Computed values

Hf₃Al₃C₅ (#194), r²SCAN geometry by r2SCAN → areal ballistic conductance for transport normal to the (0001) plane 0.0349 ×10¹⁵ S/m², areal ballistic conductance for transport normal to the (101̄0) plane 0.288 ×10¹⁵ S/m², areal ballistic conductance for transport normal to the (112̄0) plane 0.288 ×10¹⁵ S/m², areal ballistic conductance for transport normal to the (101̄1) plane 0.287 ×10¹⁵ S/m²
gas-phase electron-impact dissociative ionization e + Hf(O)H → HfO⁺ + H + 2e by CCSD(T)//ωB97X-D3(BJ) (remark: not checked against measurements) → thermochemical onset at 0 K 9.95 eV
*HCOOH → *CHOH + *O on Mo(110) predosed with chlorine to 5.3 atoms nm⁻², surface cell area 1.12 nm² by harmonic transition-state theory on rev-vdW-DF2 (remark: this method missed its lab check on clean surfaces' barriers; the layer rearranges into a higher form than its reference, and a lower one may exist; the barrier may be too high, as the path starts above the reactants' lowest state) → log10 of the forward rate constant in s⁻¹ at 200 °C 9.7, log10 of the forward rate constant in s⁻¹ at 300 °C 10.3, log10 of the forward rate constant in s⁻¹ at 400 °C 10.8
splitting of Co(CO)₂(NO)* into Co(CO)(NO)* + CO* on the mixed cobalt/silicon-terminated CoSi(100) surface by harmonic transition-state theory on rev-vdW-DF2 (remark: this method missed its lab check on barriers) → log10 of the forward rate constant in s⁻¹ at 200 °C 11.8, log10 of the forward rate constant in s⁻¹ at 300 °C 12.0, log10 of the forward rate constant in s⁻¹ at 400 °C 12.1, log10 of the reverse rate constant in s⁻¹ at 300 °C, per site at unit coverages 7.5
a single Cl adatom on Ta(110) by r²SCAN+rVV10 (remark: this method missed its lab check on barriers) → adatom migration barrier for hopping in the most favorable direction 0.390 eV
corundum-type Ga₂O₃, H substitutional on O, q = +1, defect density 1×10²⁰ cm⁻³, without phonon-carrier scattering, orientational average by PBEsol (partly with r²SCAN force constants) + T-matrix and Boltzmann transport (remark: the same calculation in r2SCAN missed its lab check on dopants that give free carriers) → κ_lat at 300 K with the defects modeled as pure mass disorder 15.2 W/mK
hexagonal MoTe₂, S substitutional on Te by r²SCAN+rVV10 with HSE06 band edges → sole stable charge state 0.00 e
amorphous SiO_x (x = 1.5) in a supercell of composition Si₄₄O₆₆, reaction Si-Si + HF → Si-F + H-Si of one molecule with one Si-Si bond, at one 2.34 Å bond picked as typical, with the attacked Si bonded to 2 O and 2 Si, and the leaving Si to 4 Si at angles of 96°, 97° and 104° to the bond, in the product by r²SCAN+rVV10 (remark: the glass is a bond-switching model) → internuclear distance r(Si–Si), attacked atom to leaving atom 3.55 Å, interatomic distance from the attacked Si center to the F of the reacting molecule 1.62 Å, distance d(F–H) between the molecule's F and the H being transferred 4.06 Å, interatomic distance between the departing Si and the migrating H 1.50 Å
amorphous In-Ga-Zn oxide (In:Ga:Zn = 1:3:2), O atom (bonded to 1 In and 2 Ga; 2.98 Å from the defect) at an O vacancy holding one H (charge -1; as H on metal; the missing O was bonded to 1 Ga and 3 Zn; nearest metals Ga at 1.6 Å, Zn at 1.6 Å, Ga at 2.0 Å, Ga at 3.2 Å and Ga at 3.3 Å) by r2SCAN (remark: not checked against measurements; a learned potential made the glass; it may ionize in a larger cell; metals trap two of the electrons, and in HSE06 such forms are almost never as stable as charge +1; without the cell's charged background, about 0.2 eV higher per unit of positive charge; with the core hole its sign may differ) → ΔEB(O 1s, initial state) with respect to the pristine-film O average 0.12 eV, defect-induced initial-state shift in the O 1s binding energy of the same atom 0.11 eV
non-crystalline In–Ga–Zn oxide with [In]:[Ga]:[Zn] = 1:1:4, O atom (bonded to 1 In and 3 Zn at 1.91 to 2.13 Å), quenched structure 4, no defects by HSE06 on r²SCAN geometries (remark: such values missed their lab check; a learned potential made the glass) → ¹⁷O quadrupolar coupling constant C_Q 3.24 MHz
adsorbed N atom on ZrSi₂(021) with Si termination, axes c < a < b, 1.6 N atoms/nm², most stable site by r²SCAN+rVV10 on rescaled rev-vdW-DF2 geometries (remark: the same calculation in rev-vdW-DF2 missed its lab check on pure metals) → ΔE_N = E(N*) + (3/2) E(H₂, gas) − E(*) − E(NH₃, gas) -0.19 eV
monoclinic HfO2 (P21/c), interstitial Mo, in its lowest form at each charge by HSE06 (remark: the supercell may bias an open shell's anisotropy; not checked against measurements) → gradient of formation energy against tensile biaxial strain, (001) plane, charge +1, p-type limit (EF at VBM) -77 meV/%, slope of defect formation energy vs. tensile strain, uniaxial stress along [100], charge +1, Fermi level at the valence band edge -73 meV/%
non-crystalline In–Ga–Zn oxide with [In]:[Ga]:[Zn] = 2:1:1, Ga atom (neighbours O at 1.88, 1.92, 1.97 and 1.98 Å; H at 1.78 Å; nearest metal Zn at 3.04 Å; 1.78 Å from the defect) at interstitial H (charge -1; as H on metal; nearest metals Ga at 1.8 Å, In at 2.0 Å, Zn at 2.5 Å, In at 3.1 Å and Ga at 3.2 Å) by r2SCAN (remark: such values missed their lab check; a learned potential made the glass; usually not the lowest form at this charge; the sign means little, as η is near 1) → ⁷¹Ga quadrupolar coupling constant C_Q 2.6 MHz, EFG asymmetry parameter η 0.98
polar Pca2₁ phase of ZrO₂ with 3.12 cat.% La and Cl on 1.56% of anion sites, σ = 0, Zr₃₁LaO₆₃Cl SQS (one configuration), monodomain, direction 1 = longest axis, direction 3 = +P defined from the fluorite structure by r2SCAN (remark: not checked against measurements) → piezoelectric tensor component d33 -2.0 pm/V, piezoelectric tensor component d31 -4.9 pm/V, piezoelectric tensor component d32 -3.0 pm/V, piezoelectric tensor component d15 -4.6 pm/V, piezoelectric tensor component d24 8.0 pm/V, film piezoelectric modulus d33,f under substrate clamping, along c -4.19 pm/V
gas-phase dissociation InMe2(dmp) → InMe(dmp) + CH3, dmp: 3-dimethylaminopropyl by r²SCAN-D4//ωB97X-D3(BJ) (remark: not checked against measurements) → dissociation energy at 0 K 2.51 eV
bixbyite In₂O₃, complex formed by an Al substitutional on In and a C substitutional on O, lowest-energy structure taken separately for each charge by HSE06 (remark: not checked against measurements) → lowest eigenvalue of the elastic dipole tensor in charge state +2, with the Fermi level at the VBM (positive for lattice expansion) 2.8 eV, intermediate principal component of the defect elastic dipole in charge state +2, Fermi energy at the valence-band maximum, positive for a defect that expands the host 10.4 eV, highest principal component of the elastic dipole tensor, P_max (charge state +2, Fermi level at the valence band maximum, positive for expansion of the host) 19.3 eV
interstitial Bi atom in organosilicate glass (SiCOH) with 25% CH₂ bridges, lowest-energy site per supercell, averaged over supercells by PBEsol on r²SCAN geometries (remark: not checked against measurements; the glass is a bond-switching model; inside a band) → (3+/2+) charge transition level above the VBM -0.59 eV
TiSi₂ (#70), Zn hopping between interstitial positions, a is the shortest and c the longest lattice vector by optB86b-vdW on r²SCAN geometries (remark: not checked against measurements) → activation energy for migration in the [110] direction 0.48 eV, 3D migration barrier 0.83 eV, solution energy at the highest saddle point, relative to bulk Zn 3.21 eV
2H-WS₂, Ag substitutional on W by r²SCAN+rVV10 with HSE06 band edges → q_max (stable charge states) 1 e
reaction CoO(Cp)* → CoO* + (Cp)* on Co(0001) by harmonic transition-state theory on RPBE//rev-vdW-DF2 (remark: the saddle has no imaginary mode on a rigid slab; the barrier may be far too high, as the path may not begin at the reactant's lowest pose) → log10 of the forward rate constant in s⁻¹ at 200 °C -1.3, log10 of the forward rate constant in s⁻¹ at 300 °C 1.2, log10 of the forward rate constant in s⁻¹ at 400 °C 3.0, log10 of the reverse rate constant in s⁻¹ at 300 °C, per site at unit coverages 8.8
amorphous Al2O3 with 7.2 OH per nm², tetrakis(dimethylamido)hafnium adsorbed on a full inhibitor layer of (dimethylamino)trimethylsilane (bound by SiMe3(NMe2) + H* → SiC3H9* + C2H7N; 2.7 per nm²), 1.11 nm² cell by transition-state theory on HSE06-D3(BJ)//r²SCAN+rVV10 (remark: not checked against measurements; one patch of a glass that a learned potential made; the slab has a lower form; with estimated vibrations) → Arrhenius activation energy for molecular desorption (250 °C) 0.74 eV, log10 of the rate coefficient for molecular desorption in s⁻¹ at 150 °C 10.2, log10 of the rate coefficient for molecular desorption in s⁻¹ at 250 °C 11.9, log10 of the rate coefficient for molecular desorption in s⁻¹ at 350 °C 13.1
Si(100)-(2×1):Cl with one Cl per dimer atom, reaction Cl* + Ge2H6 → H* + GeH2(GeH3)Cl, 1.18 nm² supercell by optB88-vdW//r²SCAN+rVV10 (remark: r2SCAN+rVV10 missed its lab check on barriers) → activation energy Ea referenced to the adsorbed state 1.42 eV, ΔETS (vs. separated reactants) 1.08 eV
amorphous Si₃N₄ with surface densities of 4.3 NH₂ and 4.3 NH per nm², reaction N-H* + Ru(EtCp)2 → N-Ru(EtCp)* + EtCpH (Ru(EtCp)2 = bis(ethylcyclopentadienyl)ruthenium) at a full inhibitor layer of butanal (bound by butanal → C4H8O*; 0.9 per nm²), at a gas pressure of 10 Pa, in a 1.16 nm² simulation cell by transition-state theory on rev-vdW-DF2//r²SCAN+rVV10 (remark: not checked against measurements; its edge-sharing tetrahedra may be unusually reactive; one patch of a glass that a learned potential made; the slab has a lower form; with estimated vibrations) → base-10 logarithm of the per-site net rate in s⁻¹ at 150 °C, assuming no competing reactions -19.0, base-10 logarithm of the per-site net rate in s⁻¹ at 250 °C, assuming no competing reactions -15.6, base-10 logarithm of the per-site net rate in s⁻¹ at 350 °C, assuming no competing reactions -13.3
gas-phase dissociative ionization e⁻ + tmeda → (CH3)2NCHCH2N(CH3)2⁺ + H + 2 e⁻, parent molecule: tetramethylethylenediamine by PBE0-D3(BJ)//ωB97X-D3(BJ) → thermochemical onset at 0 K 8.78 eV